Computed values

- CaFeSbO5 (C2/c, monoclinic), neutral vacant iron site (Va_Fe), 32-atom supercell: DFT-PBEsol net spin magnetization integrated over the cell 6 Bohr magnetons, maximum spin magnetic moment on a single atom 3.250 Bohr magnetons
- YScTe3 (P2_1/m, monoclinic), (010) surface, film 8.4 angstroms in thickness: DFT-PBEsol conduction band minimum below the vacuum level 4.72 eV
- Co2Pt3Ni4 (C2/m, monoclinic), (001) surface, film 11.1 angstroms in thickness: HISS WF 4.51 eV
- ThRuSi3 (I4mm, tetragonal), neutral ruthenium antisite on the thorium site (Ru_Th), 25-atom supercell: DFT-r2SCAN mean density of states in a window of roughly ±0.4 eV centred on EF 0.352 states/eV per atom
- ScPt2Zn2Ga2 (R-3m, rhombohedral), (0001) surface, film 13.8 angstroms in thickness: DFT-HSE06 WF 3.79 eV
- Ba2Ga7Sn (P-4m2), neutral Ga interstitial, 30-atom cell: DFT-r2SCAN mean density of states in a window of roughly ±0.4 eV centred on EF 0.268 states/eV per atom
- SrGe2O5 (P-1, triclinic), neutral vacant strontium site (Va_Sr), 48-atom supercell: DFT-r2SCAN net spin magnetization integrated over the cell 2 Bohr magnetons, maximum spin magnetic moment on a single atom 0.713 Bohr magnetons
- Sc4Ru3Co (I4/mmm, tetragonal), (100) surface, film 11.1 angstroms in thickness: r2SCAN+rVV10 WF 4.11 eV